DFT results

Formula  Method  Remark  Migration energy of the Mn–vacancy pair on Ru sites along [11̄00] [eV]  Migration energy of the Mn–vacancy pair on Ru sites along [112̄3̄] [eV]  Manganese interstitial or interstitialcy migration barrier in the [11̄00] direction [eV]  Manganese interstitial or interstitialcy migration barrier in the [112̄3̄] direction [eV]
Mn diffusion along the (11-22)[1-100] symmetric tilt grain boundary in hcp Ru  GGA-PBEsol  the same calculation in r2SCAN missed its lab check  1.83  1.14  2.61  2.41